DFT results

* YAu2Si2 [I4/mmm, tetragonal], neutral interstitial Au, 25-atom cell, from the pure elements: SOGGA (remark: doubtful: it includes the strain energy of another functional's geometry) ΔEf 1.9 eV
* Y2ScGa9 [P4/mmm, tetragonal], neutral vacant Ga site (site 1 of 4), 24-atom cell, from the pure elements: r2SCAN+SOC (remark: doubtful: it includes the strain energy of another functional's geometry) ΔEf 0.9 eV